{"formula": "Si", "sg": "Fd-3m", "case": "Pb on Si's site at the Lomer edge dislocation, Burgers vector 1/2⟨110⟩, line along ⟨110⟩, glide plane (001), core structure: 5/7 ring, one defect per 15.4 Å of line", "xc": "HSE06 on r²SCAN geometries", "remark": "the same calculation in r2SCAN missed its lab check; the crystal between the cell's cores is strongly sheared", "defect–dislocation binding energy for q = 0, positive for attraction [eV]": 1.23}
{"formula": "GaN", "sg": "P63mc", "case": "Ti on Ga's site at the threading edge (a-type) dislocation, Burgers vector 1/3⟨11-20⟩, line along [0001], glide plane (1-100), core structure: 5/7 ring, one defect per 10.4 Å of line", "xc": "dielectric-dependent r²SCAN hybrid on r²SCAN geometries", "remark": "the same calculation in r2SCAN missed its lab check in Si; the core shifts or is rebuilt, so it depends on the defects' spacing", "defect–dislocation binding energy for q = +1, positive for attraction [eV]": 0.43}
{"formula": "SiC", "sg": "P63mc", "case": "Si vacancy at the C core of the basal 30° Shockley partial, 4H polytype, Burgers vector 1/3⟨1-100⟩, line along ⟨11-20⟩, glide plane (0001), core structure: glide set, with its core atoms paired along the line, one defect per 12.3 Å of line", "xc": "r²SCAN", "remark": "this method missed its lab check in Si; a neighbour fills the vacancy at the core or in the bulk", "binding energy to the dislocation (positive = attractive) for a mid-gap Fermi level, charge state 0 at the core and +1 in the bulk [eV]": 3.00, "defect–dislocation binding energy for q = +1, positive for attraction [eV]": 2.68, "defect–dislocation binding energy for q = 0, positive for attraction [eV]": 3.42, "defect–dislocation binding energy for q = -1, positive for attraction [eV]": 2.87}
{"formula": "gallium(III) arsenide", "sg": "F4̄3m, cubic", "case": "As vacancy at the Ga core of the 30° Shockley partial, Burgers vector 1/6⟨112⟩, line along ⟨110⟩, glide plane (111), core structure: glide set, with its core atoms paired along the line, one defect per 16.0 Å of line", "xc": "HSE06 on r²SCAN geometries", "remark": "the same calculation in r2SCAN missed its lab check in Si; includes the potential of a charged line, which depends on the cell", "defect–dislocation binding energy for q = +1, positive for attraction [eV]": 1.16, "defect–dislocation binding energy for q = -1, positive for attraction [eV]": 1.16}
{"formula": "tantalum metal", "sg": "Im3̄m, cubic", "case": "W on Ta's site at the 1/2⟨111⟩ edge dislocation, slip vector 1/2⟨111⟩ on (110), line sense along ⟨112⟩, one defect per 8.0 Å of dislocation length", "xc": "r²SCAN on PBEsol geometries", "remark": "this method missed its lab check", "defect–dislocation binding energy, positive for attraction [eV]": 0.07}
{"formula": "tungsten", "sg": "Im3̄m, cubic", "case": "Sn on W's site at the 1/2⟨111⟩ 71° mixed dislocation, slip vector 1/2⟨111⟩ on (110), line sense along ⟨111⟩, one defect per 8.2 Å of dislocation length", "xc": "RPBE on PBEsol geometries", "remark": "the same calculation in r2SCAN missed its lab check", "defect–dislocation binding energy, positive for attraction [eV]": 1.29}
{"formula": "copper", "sg": "Fm3̄m, cubic", "case": "Ga on Cu's site at the 1/2⟨110⟩ 60° dislocation, slip vector 1/2⟨110⟩ on (111), line sense along ⟨110⟩, one defect per 7.6 Å of dislocation length", "xc": "r²SCAN on PBEsol geometries", "remark": "this method missed its lab check", "defect–dislocation binding energy, positive for attraction [eV]": 0.11}
{"formula": "iridium", "sg": "Fm3̄m, cubic", "case": "Ga on Ir's site at the 1/2⟨110⟩ 60° dislocation, slip vector 1/2⟨110⟩ on (111), line sense along ⟨110⟩, one defect per 8.1 Å of dislocation length", "xc": "RPBE on PBEsol geometries", "remark": "the same calculation in r2SCAN missed its lab check in other metals", "defect–dislocation binding energy, positive for attraction [eV]": 0.57}
{"formula": "molybdenum", "sg": "Im3̄m, cubic", "case": "Ag on Mo's site at the 1/2⟨111⟩ edge dislocation, slip vector 1/2⟨111⟩ on (110), line sense along ⟨112⟩, one defect per 7.7 Å of dislocation length", "xc": "PBEsol", "remark": "the same calculation in r2SCAN missed its lab check in other metals", "defect–dislocation binding energy, positive for attraction [eV]": 0.96}
{"formula": "Ge", "sg": "Fd-3m", "case": "interstitial H at the 90° Shockley partial, Burgers vector 1/6⟨112⟩, line along ⟨110⟩, glide plane (111), core structure: glide set, with the double-period reconstruction, one defect per 16.1 Å of line", "xc": "r²SCAN", "remark": "this method missed its lab check in Si", "Eb to the dislocation (Eb > 0 attractive), EF − E_VBM = 0.02 eV [eV]": 0.49, "Eb to the dislocation (Eb > 0 attractive), EF − E_VBM = 0.24 eV [eV]": 0.66}
{"formula": "ruthenium metal", "sg": "P6₃/mmc, hexagonal", "case": "Zr on Ru's site at the prismatic ⟨a⟩ edge dislocation, b = 1/3⟨11-20⟩, line direction [0001], slip plane (11̄00), one defect per 8.5 Å of dislocation line", "xc": "RPBE on PBEsol geometries", "remark": "the same calculation in r2SCAN missed its lab check in other metals", "defect–dislocation binding energy, positive for attraction [eV]": 2.21}
{"formula": "rhodium metal", "sg": "Fm3̄m, cubic", "case": "In on Rh's site at the 1/2⟨110⟩ 60° dislocation, slip vector 1/2⟨110⟩ on (111), line sense along ⟨110⟩, one defect per 8.0 Å of dislocation length", "xc": "r²SCAN on PBEsol geometries", "remark": "this method missed its lab check in other metals", "defect–dislocation binding energy, positive for attraction [eV]": 0.67}